First-principles data

Q: What does HSE06 give for a substitutional fluorine impurity at the oxygen site paired with a substitutional chlorine impurity at the oxygen site in monoclinic O2Zr (charge +1, spin 1/2, on the O site with 3 Zr at a mean 2.09 Å and the O site with 3 Zr at a mean 2.09 Å, about C1 symmetry, nucleus: F with 3 Zr at 2.17 to 2.30 Å, part of the defect, 2.3 Å from the atom with the most spin) (remark: in a test radical the isotropic part was over 25% off the all-electron value)?
A: The principal fluorine-19 hyperfine coupling closest to zero is -7.97 MHz, the principal fluorine-19 hyperfine coupling of intermediate magnitude is -12.3 MHz, the principal value of A(¹⁹F) with the largest magnitude is 40.9 MHz and the A_FC^core(¹⁹F) is -7.14 MHz.

Q: What does HSE06 give for a substitutional scandium impurity at the silicon site paired with a substitutional fluorine impurity at the carbon site in 4H-CSi in P63mc (4H polytype, charge -1, spin 1/2, on the hexagonal site of Si and the quasi-cubic site of C, about Cs symmetry, nucleus: F with 1 Si at 1.61 Å and 1 Sc at 2.02 Å, part of the defect, 2.02 Å from the atom with the most spin) (remark: in a test radical the isotropic part was over 25% off the all-electron value)?
A: The principal fluorine-19 hyperfine coupling closest to zero is 4.69 MHz, the principal fluorine-19 hyperfine coupling of intermediate magnitude is -12.4 MHz, the principal value of A(¹⁹F) with the largest magnitude is 155 MHz and the A_FC^core(¹⁹F) is -38.8 MHz.